DFT results

According to HSE06, As(Co) (12-fold site) in Co₂Al₅ [No. 194] (1-in-8 replacement) (remark: doubtful: it includes the strain energy of another functional's geometry) has a ΔE_sub of 2.67 eV.

According to rev-vdW-DF2, V3C [Pnma] (remark: doubtful: it includes the strain energy of another functional's geometry) has an E_form of -0.37 eV per atom.

According to PBEsol, a Ti₄NO(110) slab [No. 109] (12.3 Å thin film) (remark: doubtful: the cells may differ in a second way, such as a distortion that only some of them made, so their differences needn't come from the stated change) has a γ_surf of 2.93 J m-2.

According to HSE06, a (100) film of RuRh8 (about 8 Å thick ({110} on the underlying cubic axes), with Co for the outermost Rh) has a calculated band-gap energy of 0.00 eV.

According to PET-OMat-S (machine-learned potential), Cl(Te) (site 2 of 2) in Cd₃Zn₃S₄Te₂ [No. 156] (1-in-8 replacement) has a ΔE_sub of -0.54 eV.

At the r²SCAN level, V(B)⁰ in Y₃Ir₇B₂ [No. 12] (calculated in a cell of 36 atoms) shows an average nearest-neighbor outward relaxation at the defect site of 0.014 angstrom and a maximum host-atom displacement Δr_max of 0.156 angstrom.

According to HSE06, the (100) surface of La2AgSn2 [P4/mbm] (11.4 Å film) (remark: doubtful: it includes the strain energy of another functional's geometry) has a γ_surf of 0.95 J m-2.

At the PBEsol level, Si(V) in paramontroseite VO₂ (1-in-8 replacement) shows a density of electronic states g(E) within roughly 0.4 eV on either side of the Fermi level of 0.474 states/eV per atom, a spin polarization near EF of 80.85 %, a M_tot per cell of 7 μ_B and a largest on-site spin moment of 0.898 μ_B.